GaGe₂Bi [I4̄2d, tetragonal] was studied in r2SCAN+rVV10, where its net spin moment equals 0.0 μB per atom.
Within HSEsol, Rb16K7CrRh8Cl48 [P1] (remark: the magnetic order is undecided) is found to have a net spin moment of 0.0 μB per atom.
Within hybrid DFT (HSE06), AgCuGeSe₃ [Cc, monoclinic] is found to have a net spin moment of 0.0 μB per atom.
Within DFT (r2SCAN), lithium palladium telluride (LiPd₆Te) [I4/mmm, tetragonal] is found to have a net spin moment of 0.0 μB per atom.
chalcopyrite ZnGeSb₂ was studied in r2SCAN+rVV10, where its net spin moment equals 0.0 μB per atom.
Within hybrid DFT (HSE06), BaSr₂(AsO₄)₂ [R3̄m, rhombohedral] is found to have a net spin moment of 0.0 μB per atom.
Cu2ZnSiSeS3 [Pc] was studied in DFT (r2SCAN), where its net spin moment equals 0.0 μB per atom.
Within DFT (r2SCAN), vanadium silicide (V₅Si₄) [Pnma, orthorhombic] (remark: the magnetic order is undecided) is found to have a net spin moment of 0.2 μB per atom.
Ba4CaTi5O15 [Cm] was studied in DFT (r2SCAN), where its net spin moment equals 0.0 μB per atom.
bismuth indium oxide (Bi₃InO₇) [C222₁, orthorhombic] was studied in DFT (r2SCAN), where its net spin moment equals 0.0 μB per atom.
Ag₅Au₅Zn₂ intermetallic [C2/m, monoclinic] was studied in DFT (r2SCAN), where its net spin moment equals 0.0 μB per atom.
hafnium nickel carbide (Hf₃NiC) [Cmcm, orthorhombic] was studied in DFT (r2SCAN), where its net spin moment equals 0.0 μB per atom.
Within DFT (r2SCAN), yttrium carbide (Y₄C₃) [I4̄3d, cubic] is found to have a net spin moment of 0.0 μB per atom.
Zn2GaPN4 [I-4] was studied in DFT (r2SCAN), where its net spin moment equals 0.0 μB per atom.
Within DFT (r2SCAN), AgScSe2 [R3m] is found to have a net spin moment of 0.0 μB per atom.
Fe₅Pt₃ intermetallic [P4/mmm, tetragonal] was studied in DFT (r2SCAN) (remark: the magnetic order is undecided), where its net spin moment equals 2.0 μB per atom.